First-principles data

Crystal & Case & Theory & Remark & Result \\
\hline
clean, 2×1-reconstructed (001) face of silicon & band of the Ge-H stretch of GeH bonded to three Si (one mode per cell) at the reacting site after the step GeH4(g) → GeH3* + H* (at neighbouring atoms of two dimers in one row (bare Ge and bare Ge)), 2.4 nm² surface cell & r2SCAN+rVV10 & the product may have lower forms & average length of the bonds undergoing the stretching vibration 1.542 angstrom; Cartesian spring constant between the bonded atoms along the internuclear axis 14.8 eV/Å² \\
a-SiO2 with 4.1 surface OH sites per nm² & band of the O-H stretch of hydrogen-bonded OH bonded to Si (one mode per cell) at the reacting site after the step O-H* + O-SiCl3* → (O)2SiCl2* + HCl (earlier: SiCl4 binds at O-H and loses Cl as HCl), 1.5 nm² surface cell & r2SCAN+rVV10 & one small patch, and a learned potential made the glass; the product may have lower forms & average length of the bonds undergoing the stretching vibration 0.966 angstrom; Cartesian spring constant between the bonded atoms along the internuclear axis 46.7 eV/Å²; H···O hydrogen bond distance 1.87 angstrom \\
β-Si3N4(0001) functionalized with NH2 at 6.0/nm² and NH at 6.0/nm² & band of the antisymmetric C-H stretch of CH3 bonded to Si (6 modes per cell) at the reacting site after the step N-H* + SiMe3Cl → N-SiMe3* + HCl, 1.5 nm² surface cell & r2SCAN+rVV10 & the product may have lower forms & average length of the bonds undergoing the stretching vibration 1.095 angstrom; Cartesian spring constant between the bonded atoms along the internuclear axis 29.9 eV/Å² \\